With HSE06, we obtain for the (010) surface of Zr2CoSi in Pmc21 (15.9 Å film) a calculated energy band gap of 0.0 eV.

With r²SCAN+SOC, we obtain for a neutral vacancy on the Rh sublattice in Mg2RhAu in P4/mmm (32-atom cell, from the pure elements) (remark: doubtful: it includes the strain energy of another functional's geometry) an E_form of 1.5 eV.